DFT results

reduced-density amorphous InGaZnO4 (ρ = 5.24 g cm⁻³), O atom (bonded to 1 In, 1 Ga and 1 Zn; 3.22 Å from the defect) at interstitial H (charge -1; as H on metal; nearest metals In at 1.8 Å, In at 2.8 Å, Ga at 3.0 Å, Zn at 3.2 Å and In at 3.3 Å)
functional: LAK on r²SCAN geometries
remark: such values missed their lab check; a learned potential made the glass; usually not the lowest form at this charge; includes a lasting rearrangement of the glass
quadrupole coupling C_Q of ¹⁷O: 5.13 MHz